Simulation summary

Crystal & Symmetry & Functional & Result \\
\hline
hexagonal intermetallic SrRh$_{3}$Ga$_{2}$ & P6/mmm, #191 & r2SCAN & unscreened plasma energy of free electrons 5.30 eV; least unscreened plasma energy over polarisations 3.54 eV; lowest plasmon 12.22 eV; plasmonic quality −ε1/ε2 at 633 nm 0.41; sunlight absorbed by an opaque piece 36 %; daylight through a 10 nm film 33 % \\
orthorhombic magnesium platinum germanide Mg$_{3}$Pt$_{2}$Ge$_{3}$ & Cmcm, #63 & r2SCAN & unscreened plasma energy of free electrons 4.79 eV; least unscreened plasma energy over polarisations 3.98 eV; lowest plasmon 16.09 eV; plasmonic quality −ε1/ε2 at 633 nm 0.08; sunlight absorbed by an opaque piece 41 %; daylight through a 10 nm film 28 % \\
DyPtSi & Pnma & r2SCAN & unscreened plasma energy of free electrons 4.15 eV; least unscreened plasma energy over polarisations 3.46 eV; lowest plasmon 16.72 eV; sunlight absorbed by an opaque piece 49 %; daylight through a 10 nm film 34 %; width of hyperbolic range 0.00 eV \\
LaPd5Ga7 & Imm2 & r2SCAN & unscreened plasma energy of free electrons 3.14 eV; least unscreened plasma energy over polarisations 2.29 eV; lowest plasmon 13.83 eV; plasmonic quality −ε1/ε2 at 633 nm 0.32; sunlight absorbed by an opaque piece 38 %; daylight through a 10 nm film 26 % \\
tetragonal intermetallic AcMg$_{6}$In$_{2}$ & P4/mmm, #123 & r2SCAN & unscreened plasma energy of free electrons 4.81 eV; least unscreened plasma energy over polarisations 4.66 eV; lowest plasmon 11.27 eV; plasmonic quality −ε1/ε2 at 633 nm 0.77; sunlight absorbed by an opaque piece 27 %; daylight through a 10 nm film 18 % \\
Sc4HfAl3 & P4/mmm & r2SCAN & unscreened plasma energy of free electrons 3.18 eV; least unscreened plasma energy over polarisations 1.71 eV; lowest plasmon 14.60 eV; plasmonic quality −ε1/ε2 at 633 nm 0.13; sunlight absorbed by an opaque piece 43 %; daylight through a 10 nm film 24 % \\
tetragonal calcium gold silicide Ca$_{2}$Au$_{5}$Si$_{2}$ & P4/mmm, #123 & r2SCAN & unscreened plasma energy of free electrons 5.48 eV; least unscreened plasma energy over polarisations 5.09 eV; lowest plasmon 12.53 eV; plasmonic quality −ε1/ε2 at 633 nm 0.38; sunlight absorbed by an opaque piece 34 %; daylight through a 10 nm film 26 % \\
CaTiIr2 & P4/mmm & r2SCAN & unscreened plasma energy of free electrons 5.41 eV; least unscreened plasma energy over polarisations 5.14 eV; lowest plasmon 11.29 eV; sunlight absorbed by an opaque piece 43 %; daylight through a 10 nm film 23 %; width of hyperbolic range 0.00 eV \\
monoclinic lanthanum gallium germanide La$_{2}$Ga$_{2}$Ge & C2/m, #12 & r2SCAN & unscreened plasma energy of free electrons 2.55 eV; least unscreened plasma energy over polarisations 2.39 eV; lowest plasmon 12.85 eV; sunlight absorbed by an opaque piece 48 %; daylight through a 10 nm film 27 %; width of hyperbolic range 0.00 eV \\
orthorhombic intermetallic Ba$_{2}$Au$_{3}$Ga & Fmmm, #69 & r2SCAN & unscreened plasma energy of free electrons 3.27 eV; least unscreened plasma energy over polarisations 2.46 eV; lowest plasmon 7.30 eV; plasmonic quality −ε1/ε2 at 633 nm 0.45; sunlight absorbed by an opaque piece 42 %; daylight through a 10 nm film 39 % \\
monoclinic intermetallic Pd$_{3}$Cu$_{2}$Au$_{4}$ & C2/m, #12 & r2SCAN & unscreened plasma energy of free electrons 6.00 eV; least unscreened plasma energy over polarisations 5.22 eV; plasmonic quality −ε1/ε2 at 633 nm 0.50; sunlight absorbed by an opaque piece 34 %; daylight through a 10 nm film 29 %; width of hyperbolic range 0.00 eV \\
Ca2Au2Sn & Immm & r2SCAN & unscreened plasma energy of free electrons 3.99 eV; least unscreened plasma energy over polarisations 2.17 eV; lowest plasmon 10.75 eV; plasmonic quality −ε1/ε2 at 633 nm 0.87; sunlight absorbed by an opaque piece 35 %; daylight through a 10 nm film 32 % \\
orthorhombic calcium copper nickel nitride Ca$_{2}$CuNiN$_{2}$ & Pmmm, #47 & r2SCAN & unscreened plasma energy of free electrons 3.25 eV; least unscreened plasma energy over polarisations 0.52 eV; lowest plasmon 11.94 eV; interband onset 0.60 eV; sunlight absorbed by an opaque piece 62 %; daylight through a 10 nm film 58 % \\
tetragonal intermetallic Zr$_{2}$PdCu$_{3}$In$_{2}$ & P$\bar{4}$m2, #115 & r2SCAN & unscreened plasma energy of free electrons 3.96 eV; lowest plasmon 13.66 eV; sunlight absorbed by an opaque piece 50 %; daylight through a 10 nm film 35 %; width of hyperbolic range 0.00 eV; mean interband ε2 from 800 to 2500 nm 23 \\
tetragonal intermetallic Hf$_{2}$TaCo & P4/mmm, #123 & r2SCAN & unscreened plasma energy of free electrons 4.49 eV; least unscreened plasma energy over polarisations 3.11 eV; lowest plasmon 18.85 eV; plasmonic quality −ε1/ε2 at 633 nm 0.26; sunlight absorbed by an opaque piece 40 %; daylight through a 10 nm film 23 % \\
orthorhombic intermetallic YPd$_{2}$Ga$_{3}$ & Cmcm, #63 & r2SCAN & unscreened plasma energy of free electrons 4.11 eV; least unscreened plasma energy over polarisations 3.57 eV; lowest plasmon 13.99 eV; plasmonic quality −ε1/ε2 at 633 nm 0.21; sunlight absorbed by an opaque piece 41 %; daylight through a 10 nm film 29 % \\